Task: estimate the DFT-r2SCAN result for SnO2 (P42/mnm) with Si on 3.12% of the Sn sites (8.6×10²⁰ cm⁻³) (periodic array of neutral dopants, at the undoped r2SCAN lattice, no spin-orbit coupling) (remark: not checked against measurements).
Answer: calculated bandgap of the undoped material 1.787 eV and calculated doped-supercell band gap (filled to empty bands, sampled k-points) 1.629 eV

Q: What does DFT-r2SCAN give for Si₃Ge (P-4m2) doped with gallium to 3.8×10²⁰ cm⁻³ (3.12% of the germanium sites) (chemically ordered alloy, periodic neutral impurities, r2SCAN lattice of the undoped host, spin-orbit coupling neglected) (remark: not checked against measurements)?
A: The calculated bandgap of the undoped material is 0.553 eV.

Task: estimate the HSE06 on r2SCAN geometries result for Bi-doped 3C-SiC (F-43m) with 6.25% of the C sites substituted (3.0×10²¹ cm⁻³) (neutral dopants in a periodic supercell, undoped r2SCAN lattice parameters, without SOC) (remark: not checked against measurements).
Answer: calculated bandgap of the undoped material 2.223 eV

Q: What does LAK on r2SCAN geometries give for P63mc ZnO containing 1.2×10²¹ cm⁻³ of F_O substitutional defects (2.78% of O sites) (neutral dopants in a periodic supercell, undoped r2SCAN lattice parameters, without SOC) (remark: not checked against measurements)?
A: The calculated bandgap of the undoped material is 1.465 eV.